Simulation summary

We ran MACE-MPA-0 (machine-learned potential) on AlGaSbBi in I2$_1$2$_1$2$_1$, orthorhombic and found that its modulus of rigidity (Hill average) is 21.05 GPa, its E$_{Hill}$ is 55.16 GPa, its Γ-point frequency of the computational cell's topmost phonon branch is 270.9 cm⁻¹, its energy of mixing ΔE$_{mix}$ (reference states: Ga$_2$SbBi and Al$_2$SbBi, both in space group P-4m2) is -2.085 meV per atom, its Poisson's ratio ν$_H$ in the Hill approximation is 0.310 and its longitudinal sound speed in the polycrystalline material is 3.678 km s⁻¹.
We ran DFT-PBEsol on CsHg$_4$P$_2$As in P4/mmm, tetragonal and found that its modulus of rigidity (Hill average) is 6.71 GPa, its E$_{Hill}$ is 18.57 GPa, its elastic modulus C$_{11}$ is 41.44 GPa, its elastic modulus C$_{12}$ is 28.40 GPa, its elastic modulus C$_{13}$ is 20.73 GPa and its elastic modulus C$_{33}$ is 28.71 GPa.